First-principles data

Within DFT-PBEsol, orthorhombic Zr2N2Te (Immm) is found to have a formation energy per atom of -1.49 eV per atom.

Within DFT (LDA), Rb3SbF6 (R3) (remark: doubtful: it includes the strain energy of another functional's geometry) is found to have a formation energy per atom of -2.77 eV per atom.

Within DFT-PBEsol, tetragonal intermetallic VCo (P4/nmm) is found to have a formation energy per atom of -0.09 eV per atom.

Within DFT-PBEsol, monoclinic Al7GaSb2As6 (Pm) is found to have a formation energy per atom of -0.32 eV per atom.

Pb3Sn2SeTe4 (Imm2) was studied in PET-MAD-S 1.6 (machine-learned potential), where its formation energy per atom equals -0.45 eV per atom.

UPtIn (P-62m) was studied in PET-OMat-S (machine-learned potential) (remark: doubtful: it relaxed to a cell whose proportions differ from the given one's by over 8%), where its formation energy per atom equals -0.47 eV per atom.

Within DFT-HSE06, hexagonal copper gallium iron oxide (Cu2GaFeO4) (P-6m2) is found to have a formation energy per atom of -1.35 eV per atom.

Ru6CoAu (Pm-3) was studied in DFT-r2SCAN, where its formation energy per atom equals 0.54 eV per atom.

Within DFT (LDA), monoclinic zirconium titanium vanadium carbide (ZrTi2VC4) (C2/m) is found to have a formation energy per atom of -0.81 eV per atom.

orthorhombic rhodium boride (RhB2) (Pmmn) was studied in SevenNet-l3i5 (machine-learned potential), where its formation energy per atom equals -0.25 eV per atom.

Within LAK, PdPtFe6 (P-6m2) (remark: doubtful: it includes the strain energy of another functional's geometry) is found to have a formation energy per atom of -0.04 eV per atom.

Ag6Pd2Sn3Sb (Pmm2) was studied in DFT-HSE06, where its formation energy per atom equals 0.13 eV per atom.

Within DFT-PBEsol, Sc4WMn5 (P4/mmm) (spins ferromagnetic) is found to have a formation energy per atom of 0.09 eV per atom.

Measurements on Sb2Se3 (Pnma) find a formation enthalpy of -128.7 kJ/mol (298.15 K). Within rVV10, rhombohedral Sb2Se3 (R-3m) is found to have a formation energy per atom of -0.26 eV per atom.

Within TM, rhombohedral yttrium scandium indium nitride (YScIn2N4) (R3m) (remark: doubtful: it includes the strain energy of another functional's geometry) is found to have a formation energy per atom of -0.90 eV per atom.

triclinic C4H6Cl10Si4 (P-1) was studied in rVV10, where its formation energy per atom equals -0.84 eV per atom.

Within DFT (LDA), monoclinic Sb3Ga2P2As3 (Cm) (remark: doubtful: it includes the strain energy of another functional's geometry) is found to have a formation energy per atom of 0.08 eV per atom.

monoclinic intermetallic ZrTaAg8 (C2/m) was studied in DFT-r2SCAN, where its formation energy per atom equals 0.12 eV per atom.

orthorhombic vanadium indium nitride (V3InN) (Cmcm) was studied in DFT-HSE06, where its formation energy per atom equals -0.54 eV per atom.

trigonal ZnAsP (P3m1) was studied in DFT-r2SCAN, where its formation energy per atom equals 0.14 eV per atom.

Within PET-OMat-S (machine-learned potential), rhombohedral ordered HgSi0.25Ge0.75 (R3m) is found to have a formation energy per atom of 0.27 eV per atom.

Within DFT-r2SCAN, rhombohedral intermetallic ScRh4In3 (R-3m) is found to have a formation energy per atom of -0.73 eV per atom.

cubic tungsten gallium iodide (WGaI6) (F-43m) was studied in DFT-PBEsol, where its formation energy per atom equals -0.24 eV per atom.

Within DFT-PBEsol, rhombohedral ordered Cd0.25Zn0.75O (R-3m) is found to have a formation energy per atom of -1.28 eV per atom.

Within OFR2, orthorhombic intermetallic Pd6NiAl2 (Fmmm) (remark: doubtful: it includes the strain energy of another functional's geometry) is found to have a formation energy per atom of -0.54 eV per atom.

Within DFT (LDA), hexagonal intermetallic PdSn (P6/mmm) is found to have a formation energy per atom of -0.43 eV per atom.

orthorhombic V2Hf2SiGe (Cmmm) was studied in DFT-PBEsol, where its formation energy per atom equals -0.72 eV per atom.

tetragonal intermetallic Co5AgCu (I4mm) was studied in DFT-HSE06 (remark: doubtful: it includes the strain energy of another functional's geometry), where its formation energy per atom equals 0.07 eV per atom.

Within DFT-r2SCAN, In3Al3P4As2 (P3m1) is found to have a formation energy per atom of -0.50 eV per atom.

tetragonal intermetallic CrPt6Mn (P4/mmm) was studied in revTPSS, where its formation energy per atom equals -0.31 eV per atom.

triclinic BiBaLiICl5 (P1) was studied in DFT-PBEsol, where its formation energy per atom equals -1.65 eV per atom.

monoclinic Pb5Mg2S5Se2 (Cm) was studied in DFT (LDA), where its formation energy per atom equals -0.93 eV per atom.